{"formula": "non-crystalline TiO2 with 4.1 surface OH groups per square nanometer", "case": "reaction O-H* + Hf(NMe2)4 → O-Hf(NMe2)3* + HNMe2 (Hf(NMe2)4 = tetrakis(dimethylamido)hafnium), 1.46 nm² supercell", "xc": "r²SCAN+rVV10", "remark": "one patch of a glass that a learned potential made", "H–N separation at the saddle point for the bond that forms [angstrom]": 1.80, "Hf–O separation at the saddle point for the bond that forms [angstrom]": 2.43, "dTS(O–H) of the bond cleaved in the reaction [angstrom]": 1.00, "dTS(Hf–N) of the bond cleaved in the reaction [angstrom]": 2.12, "lower bound on the imaginary frequency of the transition state [cm-1]": 60, "ΔE_ZPE of the transition state with respect to the isolated reactants [eV]": 0.12}
{"formula": "indium-doped wurtzite AlN (16.7% of cation sites)", "case": "(0001)-oriented film at 0% biaxial strain, single Al40In8N48 special quasirandom structure, monodomain", "xc": "PBEsol", "remark": "not checked against measurements", "second-order elastic constant C11 [GPa]": 340, "second-order elastic constant C12 [GPa]": 130, "second-order elastic constant C13 [GPa]": 104, "second-order elastic constant C33 [GPa]": 337, "second-order elastic constant C44 [GPa]": 95}
{"formula": "GaN (wurtzite), Mg content 8.33% and Zr content 8.33% of cation sites", "case": "(0001)-oriented film at 0% biaxial strain, single Ga40Mg4Zr4N48 special quasirandom structure, monodomain", "xc": "PBEsol", "remark": "the same calculation in r2SCAN+rVV10 missed its lab check", "piezoelectric modulus d33,f of a laterally clamped film along the surface normal [pm/V]": 4.09}
{"formula": "atomic oxygen adsorbed on the Al–Ir-terminated (110) surface of IrAl", "case": "oxygen overlayer of 9.8 atoms/nm² (5 per cell), most loosely bound atom at its most stable binding site, others left adsorbed", "xc": "rev-vdW-DF2", "maximum host displacement Δr_max due to all O atoms in the cell [angstrom]": 0.95, "substrate distortion energy E_dist per cell from all oxygen atoms combined [eV]": 2.31}
{"formula": "elementary step RuO(CH3)F3* + * → RuOF3* + CH3* on Ru(0001)", "xc": "rev-vdW-DF2", "remark": "this method missed its lab check; further bonds break past the saddle", "activation energy from the adsorbed reactant [eV]": 0.53}
{"formula": "3R-molybdenum disulphide", "sg": "R3m", "case": "Nb atom occupying a Mo lattice site", "xc": "HSE06", "remark": "this method missed its lab check", "maximum stable charge state [e]": 0.00, "lowest stable defect charge state [e]": -1}
{"formula": "the gas-phase dissociative electron attachment e⁻ + InH2(OMe) → InH(OMe) + H⁻", "xc": "r²SCAN-D4//ωB97X-D3(BJ)", "remark": "not checked against measurements", "thermochemical onset at 0 K [eV]": 2.13}
{"formula": "amorphous InGaZnO4 of low density (5.24 g/cm³)", "case": "Ga atom (neighbours O at 1.83, 1.84 and 1.87 Å; H at 1.65 Å; nearest metal Zn at 3.10 Å; 1.65 Å from the defect) at an O vacancy holding one H (charge +1; as H on metal; the missing O was bonded to 1 Ga and 2 Zn; nearest metals Ga at 1.9 Å, Zn at 2.1 Å, Zn at 2.2 Å, Zn at 3.0 Å and Ga at 3.0 Å)", "xc": "r²SCAN ΔSCF", "remark": "not checked against measurements; a learned potential made the glass; includes a lasting rearrangement of the glass; without the cell's charged background, about 0.2 eV higher per unit of positive charge", "gallium 2p core-level binding energy minus its mean value in the film without defects [eV]": 0.38}
{"formula": "Al2O3 on In-terminated InP(001)", "case": "Al atom (bonded to 5 O at 1.73 to 1.92 Å; 3.5 Å into the amorphous Al2O3 from the interface) in a stack", "xc": "PBEsol ΔSCF on HSE06 geometries", "remark": "atoms' shifts narrowly missed their lab check; one small model of the interface; the frozen core made Al's shifts 12% off in test molecules", "EB − ⟨EB⟩ for Al 2p (average taken inside the amorphous Al2O3) [eV]": -0.46, "initial-state contribution to the Al 2p core-level shift relative to the mean line inside the amorphous Al2O3 [eV]": -0.42, "final-state contribution to the Al 2p core-level shift relative to the mean line inside the amorphous Al2O3 [eV]": -0.04}
{"formula": "PtSi", "sg": "Pnma", "case": "(101) surface, outer planes as cut: Si/Pt2/Pt/Pt at depths of 0.0/0.2/1.7/1.8 Å, axes: 5.7 × 3.6 × 6.0 Å", "xc": "r²SCAN+rVV10//rev-vdW-DF2", "remark": "not checked against measurements", "specific surface energy (at mid-range chemical potentials) [J/m^2]": 2.01}
{"formula": "HfO2(-111) (monoclinic, hydroxylated, terminal OH 2.3/nm², bridging OH 2.3/nm²)", "case": "band of the O-H stretch of hydrogen-bonded OH bonded to two Hf (2 modes per cell) at the reacting site before the step O-H* + SiMe3(NMe2) → O-SiMe3* + HNMe2, cell area 1.3 nm²", "xc": "PBEsol", "remark": "such values missed their lab check in r2SCAN+rVV10", "harmonic vibrational frequency (intensity-weighted average) [cm-1]": 2684}
{"formula": "reaction in which H2O2 oxidizes the Si-Si bond of the silicon model cluster SiH2(OH)-SiH3 in water", "case": "multistep oxidation in 1 M etchant with 3 extra explicit solvent waters", "xc": "PBE0-D3(BJ)/SMD//B3LYP-D4", "remark": "this method missed its lab check", "Gibbs free energy of the product complex relative to the separated reactants at 25 °C [kJ/mol]": -499.2}
{"formula": "gas-phase dissociative ionization e⁻ + GaMe(SH) → Ga(SH)⁺ + CH3 + 2 e⁻", "xc": "ωB97M-V//ωB97X-D3(BJ)", "remark": "not checked against measurements", "thermochemical onset at 0 K [eV]": 10.00}
{"formula": "an isolated pair of neutral Nb and Pd atoms", "case": "lowest electronic state found, relative to the separate atoms", "xc": "scalar-relativistic r²SCAN", "remark": "not checked against measurements", "interaction energy at a separation of 0.7 Å [eV]": 921.5, "interaction energy at a separation of 0.8 Å [eV]": 541.1, "interaction energy at a separation of 0.9 Å [eV]": 318.3, "interaction energy at a separation of 1 Å [eV]": 191.1, "interaction energy at a separation of 1.1 Å [eV]": 116.8, "interaction energy at a separation of 1.2 Å [eV]": 71.59}
{"formula": "an isolated pair of neutral P and Cu atoms", "case": "lowest electronic state found, head-on collision, by centre-of-mass energy", "xc": "scalar-relativistic CCSD(T)", "remark": "not checked against measurements", "distance of closest approach r0 at E = 1 eV [angstrom]": 1.622, "distance of closest approach r0 at E = 3 eV [angstrom]": 1.531, "distance of closest approach r0 at E = 10 eV [angstrom]": 1.354, "distance of closest approach r0 at E = 30 eV [angstrom]": 1.134, "distance of closest approach r0 at E = 100 eV [angstrom]": 0.884, "distance of closest approach r0 at E = 300 eV [angstrom]": 0.685}
{"formula": "a-GaZnO (Ga:Zn = 1:5)", "case": "O atom (bonded to 1 Ga and 2 Zn; to 1 Ga and 3 Zn without the defect; 3.17 Å from the defect) at interstitial H (charge +1; as a hydroxyl; nearest metals Zn at 2.6 Å, Zn at 2.7 Å, Zn at 2.8 Å, Zn at 3.0 Å and Zn at 3.0 Å)", "xc": "r²SCAN", "remark": "such values missed their lab check; a learned potential made the glass; includes a lasting rearrangement of the glass", "¹⁷O NMR quadrupolar coupling parameter C_Q [MHz]": 5.00, "electric-field-gradient (EFG) asymmetry η": 0.54}